Compound, Space group, System, Method, Remark, Surface energy [J/m2], experimental value
RuCuAl2, P4/mmm, "(110) surface, 6.5 Å film", LDA, doubtful: it includes the strain energy of another functional's geometry, 1.98, -
cubic ZrN(0 0 1) surface, -, film 15.9 angstroms in thickness, PET-OMAD-S (machine-learned potential), -, 1.43, -
MgZn2S2Se, P3m1, "(11-20) surface, 4.0 Å film", PBE, -, 0.28, -
Sn2AgLi2(0 0 1) surface, I4_1/amd, film 9.9 angstroms in thickness, PET-MAD-S 1.6 (machine-learned potential), -, 1.11, -
ordered Mg0.25Zn0.75O(11-20) surface, P3m1, film 8.1 angstroms in thickness, PBE+D3(BJ), doubtful: it includes the strain energy of another functional's geometry, 1.54, -
cubic ZnTe(1 1 0) surface, -, film 15.3 angstroms in thickness, PBE, -, 0.25, "surface energy = 0.56 J/m² ((110) face, fracture energy, fracture experiments)"
FeSi-type RuSi(0 0 1) surface, P2_13, film 9.4 angstroms in thickness, PBEsol, -, 2.42, -
orthorhombic tridymite (SiO2), C222_1, "(1 1 0) facet, film 13.1 angstroms in thickness", PBE, doubtful: it includes the strain energy of another functional's geometry, 1.73, SiO2 (phase not stated): mean surface energy = 0.307 J/m² (silica)
AlBN2(11-20) surface, R3m, film 7.2 angstroms in thickness, PET-OMAD-S (machine-learned potential), -, 1.35, -
CsCl-type KI(1 1 0) surface, -, film 15.4 angstroms in thickness, PBEsol+D3, doubtful: it includes the strain energy of another functional's geometry, 0.26, "KI (Fm-3m): surface energy = 0.139 J/m² ((001) face, extrapolated to 0 K, cleavage or contact angle)"
MoSiC2(11-20) surface, P6_3mc, film 6.2 angstroms in thickness, LDA, doubtful: it includes the strain energy of another functional's geometry, 2.18, -
Hf2CN(1 0 0) surface, C2/m, film 9.7 angstroms in thickness, SevenNet-l3i5 (machine-learned potential), -, 2.71, -
zinc-blende AlAs(1 1 0) surface, -, film 8.0 angstroms in thickness, r²SCAN+D3(BJ), -, 0.99, -
In2CTe(11-20) surface, R3m, film 5.9 angstroms in thickness, PBEsol, -, 0.66, -
NbZrCN(11-20) surface, R3m, film 4.8 angstroms in thickness, PBEsol, -, 3.11, -
AlGa2Sb3(1 0 0) surface, Imm2, film 8.8 angstroms in thickness, MACE-MPA-0 (machine-learned potential), -, 0.46, -
PtNiTe2, R3m, "(11-20) surface, 5.8 Å film", MACE-MPA-0 (machine-learned potential), -, 0.45, -
ordered Cd0.5Hg0.5Te(11-20) surface, R3m, film 9.2 angstroms in thickness, PBE+D3(BJ), -, 0.38, -
Ta2O5(0 1 0) surface, Pmmn, film 19.5 angstroms in thickness, LAK, doubtful: it includes the strain energy of another functional's geometry, 0.75, -
WZrC2(11-20) surface, P-6m2, film 4.6 angstroms in thickness, LDA, doubtful: it includes the strain energy of another functional's geometry, 3.76, -
Sn2CGe(11-20) surface, P3m1, film 3.9 angstroms in thickness, PBE, -, 0.36, -
Au(0 0 1) surface, Fm-3m, film 6.1 angstroms in thickness, EAM (force field), -, 1.24, Au (Fm-3m): mean surface energy = 1.4 J/m² (solid-vapor)
Rb2CdCl4, I4/mmm, "(100) surface, 13.0 Å film", PBEsol, -, 0.17, -
ordered PbTe0.25S0.25Se0.5(1 1 0) surface, P4mm, film 15.4 angstroms in thickness, PBE, doubtful: it includes the strain energy of another functional's geometry, 0.16, -
Co3Ru2Si5(1 1 0) surface, P4/mmm, film 8.1 angstroms in thickness, SevenNet-0 (machine-learned potential), -, 0.75, -
CoNiSi4, R-3m, "(10-10) surface, 6.5 Å film", PBE, doubtful: it includes the strain energy of another functional's geometry, 1.72, -
SnGe2SeTe2, Cm, "(010) surface, 8.5 Å film", PET-OMat-S (machine-learned potential), -, 0.17, -
Mo3CrN4, P-3m1, "(10-10) surface, 7.4 Å film", LDA, doubtful: it includes the strain energy of another functional's geometry, 2.62, -
rutile IrO2(0 0 1) surface, -, film 4.7 angstroms in thickness, MACE-MPA-0 (machine-learned potential), -, 2.08, -
ZrSi2(0 0 1) surface, Cmcm, film 9.1 angstroms in thickness, PET-OMat-S (machine-learned potential), -, 1.53, -
Si4C(11-20) surface, R3m, film 5.2 angstroms in thickness, PBEsol, -, 1.02, -
ordered Zr0.5Ti0.5N(10-10) surface, R-3m, film 5.4 angstroms in thickness, LDA, doubtful: it includes the strain energy of another functional's geometry, 3.19, -